Simulation summary

ZrMo3S6Te2 [P3m1] by optB86b-vdW -> density of states within about 0.4 eV of the Fermi level 0.218 states/eV per atom